Simulation summary

LDA gives a neutral Sn vacancy in La4SnSbSe2 (P2/m) (32-atom cell) an electronic DOS in a window of about ±0.4 eV centered on the Fermi energy of 0.457 states/eV per atom.
PBEsol predicts that the Au_Ni defect in Nb5Ni4P4 (P-1, triclinic) (sublattice concentration 1/8) has an electronic DOS in a window of about ±0.4 eV centered on the Fermi energy of 0.465 states/eV per atom.